Computed values

According to HSE06 ΔSCF on r2SCAN+rVV10 geometries, a Hf atom (in C4H13HfN2; bonded to H and 2 N, and to 2 O of the surface) of the adsorbed product of the step O-Hf(NMe2)3* → O-HfH(NMe2)2* + MeN=CH2 (earlier: Hf(NMe2)4 binds at O-H and loses NMe2 as HNMe2) on hydroxylated monoclinic HfO2 (-111) facet with 2.3 terminal OH and 2.3 μ-OH groups per nm² (adsorption density 0.76 nm⁻²) (remark: its lab check passed, but had no case like this; the product may have lower forms; less sure for a transition metal in a compound) has a hafnium 4f7/2 core-electron binding energy shift (ΔCEBE) from the same level in the substrate of -0.75 eV.